With r²SCAN+U, we obtain for CoInO3 (Pnma) an electron density-of-states effective mass of 3.5 m_e, an effective conduction band density of states (300 K) of 1.6e+20 cm⁻³, an energy offset of the second conduction band from the first of 0.00 eV, an effective mass of holes of 2.6 m_e, a hole DOS mass mdh of 4.4 m_e and an effective density of states for holes at T = 300 K of 2.3e+20 cm⁻³.

With r²SCAN+rVV10 shifted to the HSE06 gap, we obtain for PbCdI₄ (C2/m) a n(589 nm) nearly ⊥ bc of 2.46, a refractive index along the b axis at 589 nm of 2.52 and an index of refraction at 589 nm for light polarized 7° from the c-axis of 2.57.

Calculations on Zr₃Mn₂In₃ (P6̄2m) with r²SCAN yield a PDOS(EF) of zirconium 4d orbitals per eV per atom of Zr of 0.63, a PDOS(EF) of manganese 3d orbitals per eV per atom of Mn of 0.39, a PDOS(EF) of indium 5s orbitals per eV per atom of In of 0.024 and a PDOS(EF) of indium 5p orbitals per eV per atom of In of 0.21.

With r²SCAN, we obtain for La2Pt3AgSn4 (P-4m2) a ΔHf of -0.88 eV per atom.

With r²SCAN, we obtain for YAu₄In (Cmmm) a Re εr at 633 nm wavelength of -6.7 and an optical dielectric constant (imaginary part, 633 nm) of 21.

With r²SCAN+rVV10, we obtain for Rb₅PdAuO₂ (P4/mmm) a Re εr at 633 nm wavelength of 1.2 and an optical dielectric constant (imaginary part, 633 nm) of 3.1.

Calculations on SrAsH (P21/m) with r²SCAN + SOC yield a spin-orbit-induced spin splitting in the valence band of 0.00 meV, a spin-splitting coefficient αVB of 0.00 eV Å, a spin-orbit-induced spin splitting in the conduction band of 0.00 meV and a linear spin-splitting coefficient of the conduction band of 0.00 eV Å.

With r²SCAN+rVV10, we obtain for CoTe₂I (P1̄) a density of states at the Fermi level with spin-orbit coupling of 0.45 per eV per atom.